Relaxed structures from a DFT study of an As dangling bond (backed by one As, one Ga and one In) near the interface of Al2O3 on As-terminated In0.5Ga0.5As(001)

They can include metastable forms and reference structures, such as a clean host or a free molecule. Learned potentials proposed many of the starting structures, and made any amorphous part.

A reaction's end (Al58As56ClGa24H5In24O81), relaxed in HSE06:
249
Lattice="11.849 0 0 0 11.7451 0 -0.5169 -0.4714 31.2563" pbc="T T T"
H 0.22 0.214 0.122
As 4.106 4.724 0.198
As 1.33 1.216 0.295
As 7.884 2.057 0.268
As 7.919 7.654 0.291
As 10.535 4.841 0.384
H 5.201 5.751 0.44
As 0.562 6.484 0.442
As 3.396 9.346 0.621
As 9.281 9.638 0.714
In 5.679 8.673 1.604
In 11.609 2.888 1.733
In 5.665 2.96 1.68
Ga 2.717 11.442 1.694
In 11.537 8.622 1.754
Ga 8.321 11.707 1.79
Ga 2.527 5.724 1.855
Ga 8.892 5.932 1.882
As 4.089 1.329 3.068
As 9.972 1.323 3.118
As 7.307 4.404 3.144
As 4.076 7.169 3.196
As 1.258 10.128 3.228
As 1.358 4.171 3.346
As 7.089 10.154 3.29
As 10.067 7.305 3.492
Ga 8.618 2.827 4.597
Ga 2.694 8.649 4.647
Ga 2.771 2.728 4.706
In 5.635 5.721 4.709
In 11.521 11.604 4.683
In 5.567 11.671 4.737
In 11.634 5.694 4.803
Ga 8.572 8.746 4.775
As 1.341 1.288 6.139
As 7.265 1.366 6.118
As 4.105 4.203 6.185
As 9.962 4.234 6.165
As 1.377 7.211 6.19
As 7.209 7.224 6.176
As 4.011 10.14 6.161
As 9.972 10.173 6.214
Ga 8.615 -0.091 7.629
In 11.609 2.785 7.611
Ga 2.729 5.711 7.616
Ga 8.604 5.749 7.618
In 11.595 8.669 7.648
In 5.704 2.78 7.676
In 5.639 8.705 7.651
Ga 2.678 11.585 7.656
As 4.088 1.298 9.113
As 10.013 1.331 9.086
As 1.346 4.269 9.078
As 7.268 4.293 9.122
As 4.075 7.175 9.085
As 9.983 7.197 9.1
As 1.335 10.127 9.135
As 7.264 10.176 9.095
Ga 2.728 2.806 10.543
Ga 8.672 2.818 10.538
In 5.702 -0.133 10.622
In 11.596 -0.126 10.582
In 5.647 5.742 10.6
In 11.572 5.706 10.56
Ga 2.713 8.617 10.563
Ga 8.632 8.705 10.57
As 1.34 1.383 12.008
As 7.318 1.401 12.032
As 1.313 7.163 12.021
As 7.252 7.225 12.027
As 4.138 10.044 12.005
As 4.083 4.235 12.072
As 10.037 4.203 12.06
As 10.027 10.156 12.057
Ga 2.757 -0.157 13.317
Ga 8.618 5.707 13.414
Ga 8.719 -0.023 13.497
Ga 2.635 5.669 13.499
In 11.62 8.656 13.523
In -0.202 2.793 13.618
In 5.758 2.84 13.573
In 5.708 8.643 13.618
As 4.112 1.242 14.803
As 1.394 10.245 14.828
As 9.938 7.134 14.879
As 7.368 10.271 14.905
As 3.977 7.113 14.951
As 7.288 4.412 15.067
As 10.103 1.333 15.152
As 1.355 4.246 15.154
Ga 8.75 8.776 16.312
Ga 2.823 8.862 16.292
In 5.597 -0.196 16.394
Ga 2.759 2.523 16.425
Ga 8.686 2.927 16.479
In 11.501 5.79 16.487
In -0.105 -0.23 16.625
In 5.492 5.715 16.584
As 0.713 7.983 17.495
As 6.555 7.966 17.509
H 8.425 0.312 17.722
As 4.574 3.493 17.746
As 2.121 0.559 17.786
As 7.319 1.35 17.776
As 10.612 9.47 17.911
As 4.661 9.591 17.872
As 10.007 4.488 18.246
H 1.029 7.683 18.946
Al 3.046 3.937 19.455
O 9.636 -0.228 19.735
O 1.449 4.654 19.754
O 6.915 5.895 19.818
Al -0.128 3.744 19.864
Al 6.951 7.843 19.898
O 0.034 1.96 19.973
Al 8.667 5.707 19.975
Al 1.602 1.044 20.093
Al 7.511 1.736 20.204
O 6.984 9.619 20.164
O 4.568 0.351 20.305
O 8.809 7.483 20.39
Al 10.443 1.047 20.511
O 9.177 2.332 20.524
Al 8.375 10.67 20.51
O 3.866 5.151 20.564
Al 5.675 10.822 20.613
O 2.787 2.48 20.66
O 6.14 2.785 20.712
Al 4.543 1.955 20.774
Al 5.518 5.745 20.876
O 7.168 0.159 20.953
Al 2.176 5.826 21.051
O 5.495 7.512 21.076
O 1.163 -0.127 21.292
O 2.682 7.508 21.396
O 11.18 3.885 21.578
O 8.784 4.954 21.599
O 0.442 6.38 21.596
Al 9.877 8.248 21.652
O -0.274 8.886 21.851
O 9.173 9.873 21.87
Al 9.394 3.322 22.015
Al 4.186 8.321 21.992
O 4.791 10.035 22.002
O 10.542 0.721 22.281
O 6.292 5.125 22.4
Al 1.125 7.85 22.37
Al 0.675 10.403 22.392
O 4.461 2.654 22.5
Al 6.233 3.325 22.46
O 2.023 4.735 22.499
O 7.851 2.553 22.646
Al 0.229 4.982 22.63
Al 2.748 3.172 22.758
Al 7.979 5.885 22.92
O 9.316 7.165 22.973
O 1.98 9.392 23
Al 9.775 10.83 23.233
O 1.276 2.39 23.329
Al 11.453 1.784 23.374
Al 4.866 10.979 23.564
O 5.959 0.752 23.742
O 10.167 2.98 23.665
O 4.156 7.72 23.694
O 11.443 10.73 23.846
O 8.53 0.029 24.022
Al 7.538 1.487 24.024
O 3.606 0.517 24.091
O 1.282 7.293 24.066
O 7.138 7.032 24.234
O 6.175 3.156 24.309
O -0.357 5.162 24.321
Al 4.698 1.94 24.418
O 8.38 4.845 24.385
O 6.198 10.01 24.359
Al 2.637 8.578 24.518
O 9.083 9.439 24.503
O 3.275 3.283 24.606
Al 8.849 7.72 24.607
Al 5.438 7.186 24.769
O 3.838 9.97 24.813
Al 10.018 4.253 24.901
Al 7.767 10.462 24.968
O 0.003 1.356 25.052
Al 6.732 4.642 25.092
Al 1.554 2.356 25.219
O 5.16 5.48 25.237
Al 0.873 6.087 25.306
Al -0.117 -0.339 25.485
Al 3.081 -0.299 25.629
O 7.96 1.655 25.823
Al 3.656 4.611 25.773
O 1.447 10.707 25.834
O 2.528 5.887 25.916
O 9.632 7.009 25.943
Al 5.37 9.847 25.971
O 5.008 1.96 26.241
O 1.035 3.672 26.229
O 2.522 1.288 26.273
O 5.378 8.091 26.3
O 2.311 8.413 26.258
O 9.914 3.42 26.452
O 10.359 -0.004 26.574
O 7.141 10.264 26.592
Al 9.589 1.61 26.655
Al 6.617 2.336 26.75
O 6.854 4.1 26.74
O 0.371 6.689 26.915
O 4.448 11.091 26.864
O 11.267 9.27 27.126
Al 10.678 7.581 27.195
Al 1.239 9.556 27.256
O 3.599 3.871 27.415
Al 2.241 6.991 27.431
Al 3.577 2.06 27.485
Al 1.151 3.673 27.96
Al 5.271 7.625 28.035
O 3.903 6.524 28.229
Al 10.746 10.698 28.194
O 0.62 11.248 28.193
Al 9.735 3.716 28.291
Al 6.793 4.829 28.342
Al 7.731 10.06 28.256
O 9.412 1.957 28.413
O 6.941 2.058 28.428
O 6.644 6.567 28.384
O 8.388 8.492 28.41
O 1.941 2.177 28.589
O 1.905 8.461 28.578
Al 4.806 11.23 28.62
O -0.45 4.12 28.669
O 1.747 5.29 28.683
O 10.348 6.745 28.749
O 9.068 11.157 28.717
O 8.498 4.909 28.75
O 4.772 9.155 28.791
O 4.493 1.352 28.863
Al 3.666 4.891 28.946
Al 8.463 6.859 29.031
O 6.577 11.209 29.001
Al 1.672 0.489 29.214
Al 8.034 0.827 29.201
O 5.455 4.109 29.235
Al -0.039 5.776 29.248
O 3.067 11.056 29.221
Al 3.122 9.285 29.569
Al 5.697 2.357 29.683
Cl 11.304 9.511 30.072
H 8.946 9.456 30.521

A reaction's end (Al58As56ClGa24H5In24O81), relaxed in HSE06:
249
Lattice="11.849 0 0 0 11.7451 0 -0.5169 -0.4714 31.2563" pbc="T T T"
As 7.861 2.396 0.127
As 4.094 4.729 0.185
As 2.011 1.68 0.346
As 8.023 7.729 0.31
As 10.587 4.79 0.379
H 5.138 5.84 0.368
As 0.557 6.492 0.459
As 3.408 9.323 0.611
Ga 8.556 0.413 1.381
As 9.032 9.738 1.384
In 5.663 8.519 1.538
In -0.019 2.776 1.597
Ga 2.746 11.491 1.571
In 5.602 3.006 1.687
Ga 2.529 5.671 1.868
Ga 8.963 5.891 1.877
In 11.602 8.589 1.911
As 4.245 1.22 3.08
As 10.077 1.366 3.086
As 7.348 4.388 3.13
As 4.104 7.094 3.192
As 7.356 9.748 3.222
As 1.378 10.15 3.213
As 1.446 4.065 3.35
As 10.177 7.147 3.561
Ga 8.713 2.855 4.577
Ga 2.806 8.639 4.63
In 5.904 11.637 4.598
Ga 2.905 2.635 4.693
In 5.693 5.679 4.715
In 11.569 11.539 4.65
In -0.042 5.585 4.847
Ga 8.694 8.503 4.915
As 4.245 10.12 6.046
As 1.423 1.217 6.106
As 7.446 1.33 6.112
As 4.187 4.141 6.188
As 10.074 4.183 6.191
As 1.5 7.19 6.189
As 10.062 10.092 6.216
As 7.268 7.08 6.277
In 5.803 2.707 7.647
In 11.719 2.706 7.613
Ga 2.826 5.667 7.618
Ga 2.832 11.528 7.574
Ga 8.743 11.591 7.645
Ga 8.705 5.649 7.679
In 11.703 8.617 7.657
In 5.727 8.663 7.665
As 4.178 1.245 9.091
As 10.121 1.273 9.104
As 1.429 4.226 9.073
As 7.351 4.198 9.143
As 4.165 7.13 9.093
As 10.076 7.152 9.109
As 1.476 10.085 9.094
As 7.355 10.136 9.099
Ga 2.811 2.759 10.528
Ga 8.758 2.746 10.56
In 5.736 5.685 10.596
In 11.655 5.654 10.568
Ga 2.8 8.572 10.565
Ga 8.719 8.661 10.573
In -0.128 11.555 10.566
In 5.78 11.565 10.619
As 1.42 1.347 12.005
As 7.384 1.35 12.046
As 1.387 7.125 12.022
As 7.326 7.185 12.022
As 4.212 10.007 12.01
As 10.116 10.121 12.046
As 4.152 4.193 12.064
As 10.106 4.161 12.068
Ga 2.825 -0.192 13.319
Ga 8.679 5.668 13.418
Ga 8.794 -0.067 13.497
Ga 2.7 5.625 13.498
In -0.165 8.614 13.522
In -0.139 2.747 13.62
In 5.815 2.8 13.574
In 5.777 8.598 13.618
As 4.16 1.217 14.812
As 1.443 10.219 14.822
As 4.032 7.077 14.946
As 9.992 7.106 14.878
As 7.432 10.234 14.903
As 7.328 4.386 15.066
As 10.15 1.305 15.159
As 1.403 4.212 15.156
Ga 8.804 8.745 16.322
Ga 2.867 8.83 16.275
In 5.654 -0.226 16.381
Ga 2.791 2.487 16.435
Ga 8.717 2.906 16.481
In 11.543 5.758 16.489
In 5.532 5.686 16.597
In -0.063 11.483 16.624
As 0.762 7.951 17.492
As 6.588 7.952 17.507
H 8.445 0.309 17.753
As 2.142 0.537 17.809
As 7.334 1.342 17.777
As 4.573 3.481 17.779
As 10.664 9.439 17.92
As 4.686 9.576 17.853
As 9.99 4.494 18.235
H 1.089 7.66 18.942
Al 3.008 3.957 19.452
O 9.611 -0.255 19.741
O 1.407 4.666 19.741
O 6.877 5.91 19.824
Al -0.161 3.738 19.857
Al 6.916 7.855 19.907
O 0 1.951 19.966
Al 8.632 5.722 19.962
Al 1.568 1.039 20.104
Al 7.473 1.745 20.21
O 6.943 9.629 20.179
O 4.538 0.366 20.301
O 8.774 7.494 20.395
Al 10.408 1.034 20.507
O 9.147 2.326 20.514
Al 8.336 10.676 20.528
O 3.82 5.179 20.554
Al 5.637 10.836 20.627
Al 4.51 1.977 20.75
O 2.744 2.497 20.664
O 6.108 2.803 20.701
Al 5.475 5.762 20.876
O 7.133 0.17 20.961
Al 2.123 5.855 21.038
O 5.451 7.527 21.082
O 1.127 -0.126 21.311
O 2.628 7.533 21.408
O 11.139 3.891 21.562
O 8.749 4.964 21.582
O 0.387 6.403 21.587
Al 9.831 8.258 21.666
O -0.329 8.898 21.884
O 9.119 9.877 21.893
Al 9.35 3.328 21.997
Al 4.137 8.334 22.002
O 4.735 10.05 22.005
O 10.501 0.713 22.276
O 6.254 5.139 22.394
Al 1.071 7.855 22.404
Al 0.617 10.416 22.419
O 4.423 2.673 22.484
Al 6.19 3.337 22.454
O 1.974 4.756 22.475
O 7.802 2.555 22.626
Al 0.18 4.998 22.612
Al 2.702 3.191 22.712
Al 7.943 5.894 22.903
O 9.254 7.183 22.985
O 1.903 9.397 23.047
Al 11.407 1.799 23.348
O 1.224 2.418 23.29
Al 9.718 10.823 23.265
O 10.112 2.982 23.639
Al 4.799 10.994 23.57
O 5.904 0.77 23.745
O 4.099 7.744 23.703
O 11.388 10.755 23.881
O 8.469 0.031 24.033
Al 7.489 1.498 24.014
O 3.547 0.532 24.072
O 1.237 7.263 24.091
O 6.135 3.184 24.305
O 11.426 5.171 24.293
O 7.082 7.012 24.26
Al 4.634 1.965 24.4
O 8.345 4.854 24.353
O 6.123 10.018 24.366
O 9.008 9.446 24.529
O 3.215 3.329 24.567
Al 8.788 7.723 24.628
Al 2.569 8.572 24.554
Al 5.377 7.209 24.776
O 3.756 9.99 24.827
Al 9.968 4.254 24.871
O -0.045 1.417 25.035
Al 7.687 10.474 24.986
Al 6.687 4.704 25.054
Al 1.501 2.43 25.171
O 5.099 5.502 25.219
Al 0.836 6.015 25.331
Al -0.169 -0.267 25.501
Al 3.004 -0.264 25.624
O 7.909 1.696 25.801
Al 3.602 4.642 25.756
O 2.515 5.953 25.929
O 1.365 10.781 25.93
O 9.569 7.03 25.971
Al 5.285 9.874 25.983
O 2.457 1.351 26.206
O 4.928 2.021 26.216
O 0.995 3.799 26.157
O 5.312 8.112 26.301
O 2.221 8.478 26.299
O 9.874 3.448 26.432
O 10.337 0.054 26.606
O 7.042 10.298 26.606
Al 9.525 1.646 26.656
Al 6.547 2.411 26.678
O 6.824 4.173 26.708
O 4.38 11.152 26.85
O 0.32 6.689 26.915
Al 10.64 7.591 27.206
O 11.185 9.283 27.245
Al 1.151 9.617 27.341
O 3.512 3.902 27.399
Al 2.176 7.042 27.438
Al 3.477 2.09 27.459
Al 1.097 3.72 27.914
Al 5.22 7.657 28.039
O 3.841 6.572 28.242
Al 9.679 3.776 28.265
Al 6.757 4.897 28.316
Al 7.621 10.111 28.28
Al 10.633 10.72 28.274
O 9.315 2.033 28.397
O 6.83 2.1 28.352
O 6.596 6.626 28.427
O 8.305 8.561 28.446
O 0.517 11.204 28.362
O 1.825 2.187 28.491
O 11.348 4.171 28.625
O 1.807 8.477 28.632
O 8.938 11.243 28.648
Al 4.72 11.286 28.609
O 8.456 4.972 28.746
O 1.7 5.314 28.688
O 4.389 1.402 28.848
O 10.319 6.804 28.784
O 4.723 9.192 28.764
Al 3.604 4.93 28.924
O 6.477 11.276 29.034
Al 7.937 0.909 29.142
Al 8.437 6.94 29.067
O 5.393 4.179 29.177
O 3 11.058 29.187
Al 1.603 0.521 29.291
Al -0.079 5.804 29.256
Al 5.596 2.434 29.602
Al 3.083 9.298 29.561
Cl 10.801 9.716 30.367
H 9.994 1.05 30.744
H 10.323 0.378 30.817

A reaction's end (Al58As56ClGa24H5In24O81), relaxed in r2SCAN:
249
Lattice="11.849 0 0 0 11.7451 0 -0.5169 -0.4714 31.2563" pbc="T T T"
As 7.894 2.382 0.144
As 4.074 4.715 0.187
As 1.937 1.675 0.321
As 7.989 7.717 0.287
As 10.546 4.816 0.369
H 5.121 5.824 0.378
As 0.551 6.493 0.454
As 3.391 9.357 0.605
H 11.564 11.514 0.876
Ga 8.518 0.409 1.443
As 9.004 9.73 1.362
In 5.63 8.511 1.536
In 11.747 2.778 1.56
Ga 2.718 11.51 1.578
H 11.277 11.523 1.565
In 5.608 3.015 1.704
Ga 2.503 5.652 1.875
Ga 8.934 5.907 1.879
In 11.581 8.578 1.922
As 4.218 1.229 3.076
As 10.019 1.408 3.141
As 7.332 4.411 3.151
As 4.062 7.093 3.199
As 7.331 9.748 3.22
As 1.36 10.148 3.229
As 1.4 4.039 3.332
As 10.146 7.145 3.575
Ga 8.673 2.881 4.619
Ga 2.781 8.642 4.641
In 5.874 11.635 4.595
Ga 2.872 2.64 4.688
In 5.659 5.692 4.727
In 11.543 11.553 4.664
In -0.063 5.574 4.846
Ga 8.669 8.512 4.92
As 1.41 1.22 6.115
As 7.409 1.331 6.122
As 4.219 10.119 6.053
As 4.153 4.14 6.189
As 10.047 4.196 6.215
As 1.477 7.186 6.19
As 10.032 10.097 6.224
As 7.249 7.088 6.284
In 11.698 2.707 7.623
Ga 2.8 5.666 7.621
Ga 2.811 11.527 7.581
Ga 8.714 11.594 7.65
In 5.768 2.707 7.657
Ga 8.678 5.659 7.692
In 11.678 8.615 7.659
In 5.705 8.667 7.675
As 4.148 1.241 9.101
As 10.092 1.271 9.107
As 1.413 4.226 9.08
As 7.33 4.197 9.145
As 4.139 7.126 9.095
As 10.049 7.155 9.118
As 1.459 10.08 9.094
As 7.338 10.138 9.107
Ga 2.787 2.755 10.534
Ga 8.737 2.747 10.56
In 5.714 5.684 10.601
In 11.632 5.652 10.573
Ga 2.779 8.567 10.565
Ga 8.697 8.662 10.58
In -0.149 11.551 10.566
In 5.758 11.565 10.63
As 1.403 1.341 12.006
As 7.372 1.351 12.048
As 1.371 7.121 12.022
As 7.312 7.182 12.025
As 4.187 9.999 12.012
As 10.094 10.118 12.048
As 4.128 4.187 12.066
As 10.082 4.155 12.07
Ga 2.804 -0.2 13.321
Ga 8.665 5.667 13.419
Ga 8.779 -0.068 13.497
Ga 2.681 5.62 13.496
In -0.181 8.611 13.523
In -0.155 2.741 13.622
In 5.8 2.8 13.577
In 5.76 8.594 13.622
As 4.144 1.205 14.804
As 1.427 10.215 14.827
As 4.01 7.065 14.944
As 9.975 7.101 14.88
As 7.427 10.231 14.9
As 7.321 4.383 15.067
As 10.133 1.297 15.161
As 1.397 4.203 15.154
Ga 8.791 8.74 16.326
Ga 2.853 8.821 16.272
In 5.642 -0.235 16.38
Ga 2.785 2.474 16.43
Ga 8.704 2.897 16.477
In 11.533 5.748 16.487
In 5.524 5.681 16.598
In -0.084 11.473 16.64
As 0.763 7.935 17.505
As 6.584 7.946 17.505
H 8.43 0.3 17.75
As 2.125 0.54 17.809
As 7.323 1.338 17.777
As 4.559 3.475 17.773
As 10.648 9.421 17.941
As 4.663 9.57 17.857
As 9.979 4.489 18.232
H 1.092 7.644 18.955
Al 3.002 3.962 19.44
O 9.621 -0.254 19.733
O 1.401 4.674 19.73
Al -0.166 3.746 19.847
O 6.875 5.904 19.812
Al 6.92 7.857 19.9
O 0.004 1.959 19.963
Al 8.631 5.717 19.955
Al 1.575 1.053 20.102
Al 7.476 1.752 20.206
O 6.947 9.633 20.164
O 4.544 0.375 20.29
O 8.774 7.493 20.387
Al 10.413 1.039 20.5
O 9.15 2.33 20.509
O 3.817 5.182 20.545
Al 8.344 10.675 20.521
Al 5.644 10.843 20.622
Al 4.508 1.989 20.738
O 2.739 2.504 20.652
O 6.111 2.815 20.692
Al 5.474 5.763 20.867
O 7.143 0.175 20.963
Al 2.121 5.862 21.026
O 5.455 7.532 21.071
O 1.15 -0.112 21.312
O 2.631 7.537 21.401
O 11.135 3.899 21.556
O 8.744 4.967 21.579
O 0.38 6.417 21.576
Al 9.851 8.256 21.649
O -0.312 8.916 21.871
O 9.123 9.872 21.886
Al 9.35 3.334 21.994
Al 4.143 8.338 21.994
O 4.744 10.054 21.998
O 10.505 0.716 22.271
Al 6.189 3.347 22.447
O 6.25 5.149 22.39
Al 1.076 7.864 22.4
Al 0.641 10.426 22.418
O 4.421 2.68 22.475
O 1.966 4.761 22.468
O 7.803 2.562 22.62
Al 0.169 5.013 22.603
Al 2.699 3.197 22.72
Al 7.942 5.912 22.897
O 9.292 7.178 22.974
O 1.923 9.402 23.046
O 1.223 2.412 23.301
Al 9.733 10.827 23.25
Al 11.4 1.798 23.361
O 10.108 2.987 23.643
Al 4.813 10.996 23.563
O 5.91 0.772 23.73
O 4.112 7.741 23.695
O 11.405 10.762 23.873
O 8.484 0.037 24.02
Al 7.498 1.498 24.005
O 3.549 0.535 24.065
O 1.245 7.264 24.086
O 7.102 7.061 24.218
O 6.131 3.182 24.297
O 11.427 5.176 24.286
Al 4.64 1.966 24.394
O 8.336 4.864 24.352
O 6.148 10.026 24.362
Al 2.589 8.571 24.55
O 9.042 9.455 24.531
O 3.223 3.335 24.57
Al 8.812 7.733 24.61
Al 5.405 7.222 24.764
O 3.776 9.992 24.822
Al 9.965 4.271 24.874
Al 7.715 10.481 24.988
O -0.062 1.419 25.059
Al 6.695 4.678 25.066
Al 1.495 2.43 25.181
O 5.13 5.514 25.221
Al 0.85 6.001 25.322
Al -0.172 -0.28 25.503
Al 3.013 -0.264 25.619
O 7.918 1.692 25.798
Al 3.631 4.648 25.753
O 2.533 5.951 25.919
O 1.376 10.778 25.916
O 9.575 7.003 25.952
Al 5.306 9.885 25.98
O 2.462 1.351 26.207
O 4.94 2.007 26.216
O 0.99 3.807 26.158
O 5.335 8.122 26.296
O 2.248 8.475 26.297
O 9.878 3.455 26.431
O 10.315 0.025 26.597
Al 9.544 1.642 26.645
O 7.063 10.323 26.61
Al 6.559 2.384 26.697
O 6.827 4.147 26.717
O 0.334 6.681 26.904
O 4.389 11.155 26.852
Al 10.651 7.58 27.18
O 11.197 9.273 27.194
Al 1.162 9.608 27.324
O 3.533 3.901 27.395
Al 2.189 7.034 27.434
Al 3.49 2.088 27.461
Al 1.096 3.721 27.917
Al 5.234 7.661 28.032
O 3.858 6.57 28.235
Al 9.689 3.77 28.265
Al 6.762 4.886 28.318
Al 7.632 10.117 28.29
Al 10.634 10.691 28.259
O 0.513 11.197 28.341
O 9.342 2.019 28.395
O 6.85 2.094 28.373
O 6.606 6.618 28.409
O 8.305 8.556 28.42
O 1.831 2.188 28.489
O 11.355 4.17 28.636
O 1.807 8.469 28.627
Al 4.726 11.284 28.616
O 8.462 4.961 28.746
O 1.71 5.319 28.679
O 8.96 11.234 28.692
O 10.319 6.791 28.757
O 4.723 9.193 28.765
O 4.402 1.404 28.856
Al 3.617 4.929 28.924
Al 8.443 6.933 29.047
O 6.484 11.275 29.044
Al 7.968 0.91 29.162
O 5.4 4.175 29.189
O 2.993 11.062 29.177
Al 1.59 0.518 29.275
Al -0.072 5.813 29.251
Al 5.612 2.43 29.623
Al 3.077 9.3 29.556
Cl 10.815 9.553 30.255

A reaction's end (Al58As56ClGa24H5In24O81), relaxed in r2SCAN:
249
Lattice="11.849 0 0 0 11.7451 0 -0.5169 -0.4714 31.2563" pbc="T T T"
As 4.105 4.681 0.202
As 1.852 1.565 0.32
As 7.887 2.028 0.261
As 7.97 7.604 0.289
As 10.577 4.781 0.391
H 5.182 5.748 0.409
As 0.595 6.458 0.52
As 3.493 9.371 0.616
As 9.37 9.566 0.733
In 11.712 2.706 1.576
In 5.73 8.636 1.623
Ga 2.728 11.48 1.629
In 5.641 2.904 1.693
Ga 8.385 11.665 1.787
Ga 2.56 5.632 1.911
Ga 8.918 5.849 1.876
In 11.546 8.529 1.993
As 4.128 1.261 3.127
As 10.026 1.29 3.097
As 7.324 4.347 3.138
As 4.102 7.129 3.205
As 1.342 10.12 3.247
As 1.343 4.061 3.329
As 7.158 10.107 3.3
As 10.026 7.168 3.58
Ga 8.661 2.783 4.583
Ga 2.806 2.693 4.708
In 5.67 5.684 4.714
Ga 2.746 8.623 4.665
In 11.564 11.573 4.684
In 11.695 5.596 4.834
Ga 8.595 8.708 4.819
In 5.636 11.632 4.762
As 7.329 1.333 6.136
As 1.381 1.255 6.154
As 4.129 4.172 6.193
As 9.982 4.176 6.188
As 1.416 7.174 6.189
As 7.233 7.182 6.205
As 4.062 10.102 6.181
As 10.013 10.14 6.226
In 11.642 2.737 7.629
Ga 2.761 5.68 7.621
Ga 8.634 5.707 7.629
Ga 8.661 11.62 7.644
In 5.737 2.744 7.673
In 11.632 8.628 7.654
In 5.668 8.666 7.682
Ga 2.715 11.548 7.658
As 4.113 1.267 9.118
As 10.04 1.295 9.11
As 1.378 4.24 9.085
As 7.297 4.258 9.132
As 4.092 7.139 9.105
As 10.006 7.164 9.107
As 1.373 10.093 9.14
As 7.301 10.149 9.108
Ga 2.754 2.776 10.543
Ga 8.698 2.789 10.546
In 5.727 -0.161 10.628
In 5.674 5.707 10.608
In 11.598 5.674 10.566
Ga 2.737 8.587 10.574
Ga 8.66 8.676 10.575
In 11.631 11.582 10.59
As 1.368 1.359 12.012
As 7.343 1.379 12.04
As 1.335 7.137 12.031
As 7.278 7.201 12.031
As 4.154 10.019 12.015
As 4.096 4.208 12.078
As 10.053 4.178 12.07
As 10.046 10.131 12.064
Ga 2.773 -0.181 13.322
Ga 8.639 5.689 13.418
Ga 8.74 -0.043 13.497
Ga 2.652 5.643 13.502
In -0.211 8.633 13.528
In -0.181 2.767 13.621
In 5.777 2.819 13.574
In 5.729 8.617 13.622
As 4.122 1.223 14.802
As 1.406 10.23 14.835
As 9.948 7.119 14.886
As 7.396 10.253 14.905
As 3.986 7.086 14.955
As 7.304 4.4 15.068
As 10.114 1.314 15.158
As 1.374 4.224 15.161
Ga 2.833 8.839 16.287
Ga 8.767 8.762 16.324
In 5.61 -0.221 16.383
Ga 2.77 2.496 16.424
Ga 8.69 2.91 16.469
In 11.515 5.772 16.488
In -0.103 -0.251 16.64
In 5.511 5.699 16.594
As 0.739 7.957 17.517
As 6.569 7.961 17.512
H 8.416 0.305 17.73
As 2.118 0.559 17.799
As 7.313 1.347 17.768
As 4.56 3.483 17.766
As 10.624 9.443 17.941
As 4.652 9.584 17.875
As 9.981 4.504 18.243
H 1.058 7.658 18.968
Al 3.015 3.977 19.433
O 9.628 -0.219 19.725
O 1.415 4.691 19.735
Al -0.156 3.77 19.848
O 6.893 5.911 19.815
Al 6.935 7.866 19.899
O 0.018 1.984 19.96
Al 8.646 5.727 19.966
Al 1.59 1.077 20.086
Al 7.489 1.762 20.187
O 6.963 9.643 20.161
O 4.554 0.391 20.292
O 8.785 7.503 20.399
Al 10.422 1.073 20.487
O 9.156 2.356 20.507
O 3.835 5.19 20.545
Al 8.358 10.69 20.503
Al 5.653 10.854 20.607
Al 4.527 2.009 20.723
O 2.754 2.526 20.656
O 6.133 2.831 20.688
Al 5.492 5.772 20.868
O 7.155 0.188 20.951
Al 2.142 5.872 21.025
O 5.474 7.54 21.072
O 1.17 -0.092 21.294
O 2.652 7.547 21.394
O 11.159 3.897 21.573
O 8.761 4.984 21.598
O 0.399 6.425 21.578
Al 9.873 8.269 21.648
O -0.282 8.925 21.849
O 9.154 9.894 21.867
Al 9.359 3.347 22
Al 4.163 8.347 21.99
O 4.761 10.063 21.993
O 10.52 0.759 22.264
Al 6.207 3.361 22.442
O 6.263 5.162 22.395
Al 1.101 7.875 22.387
Al 0.681 10.43 22.379
O 4.443 2.691 22.47
O 1.992 4.783 22.477
O 7.821 2.577 22.629
Al 0.193 5.026 22.608
Al 2.729 3.215 22.697
Al 7.954 5.934 22.912
O 9.334 7.184 22.982
O 1.957 9.413 23.031
Al 9.765 10.874 23.21
Al 11.432 1.854 23.332
O 1.262 2.433 23.289
Al 4.831 11.002 23.554
O 5.92 0.772 23.723
O 10.121 3.013 23.658
O 4.137 7.739 23.693
O 11.442 10.778 23.821
O 8.505 0.055 24.002
Al 7.497 1.506 24.001
O 3.565 0.539 24.073
O 1.272 7.291 24.076
O 7.132 7.109 24.196
O 6.145 3.174 24.29
O -0.4 5.196 24.293
Al 4.662 1.969 24.398
O 8.341 4.886 24.38
O 6.176 10.037 24.351
Al 2.619 8.577 24.544
O 9.099 9.473 24.507
O 3.252 3.335 24.58
Al 8.85 7.752 24.611
Al 5.438 7.213 24.754
O 3.804 9.99 24.819
Al 9.982 4.301 24.882
O -0.02 1.447 25.028
Al 7.755 10.476 24.952
Al 6.714 4.635 25.098
Al 1.551 2.437 25.175
O 5.167 5.509 25.237
Al 0.866 6.047 25.309
Al -0.106 -0.247 25.41
Al 3.054 -0.267 25.626
O 7.911 1.677 25.804
Al 3.653 4.652 25.768
O 2.541 5.946 25.921
O 1.394 10.768 25.901
O 9.585 7.03 25.978
Al 5.353 9.868 25.965
O 2.49 1.341 26.226
O 4.968 1.997 26.229
O 1.014 3.783 26.169
O 5.358 8.109 26.29
O 2.276 8.471 26.3
O 9.883 3.463 26.433
O 10.318 0.038 26.47
Al 9.544 1.671 26.59
O 7.151 10.257 26.585
O 6.841 4.099 26.745
Al 6.575 2.337 26.767
O 4.454 11.144 26.835
O 0.342 6.719 26.876
Al 10.653 7.569 27.233
O 11.206 9.277 27.294
Al 1.198 9.599 27.315
O 3.562 3.903 27.41
Al 2.189 7.014 27.449
Al 3.529 2.084 27.481
Al 1.126 3.716 27.918
Al 5.243 7.637 28.025
Al 10.661 10.854 28.007
O 3.865 6.554 28.249
Al 9.711 3.717 28.287
Al 6.775 4.848 28.34
Al 7.713 10.045 28.26
O 0.498 11.279 28.286
O 9.389 1.946 28.361
O 6.91 2.064 28.443
O 6.619 6.586 28.385
O 8.396 8.488 28.44
O 1.884 2.2 28.51
O 11.374 4.124 28.649
O 1.82 8.47 28.633
Al 4.772 11.249 28.6
O 8.492 4.933 28.74
O 1.705 5.321 28.684
O 9.075 11.136 28.735
O 10.385 6.794 28.839
O 4.747 9.184 28.751
O 4.458 1.366 28.855
Al 3.644 4.91 28.961
O 6.564 11.214 28.978
Al 8.444 6.86 29.085
O 2.993 11.047 29.113
Al 8.002 0.825 29.209
O 5.434 4.124 29.222
Al 1.62 0.536 29.263
Al -0.059 5.729 29.353
Al 3.107 9.298 29.563
Al 5.654 2.372 29.706
H -0.3 8.512 30.345
H 9.158 9.329 30.541
Cl -0.11 9.764 30.641
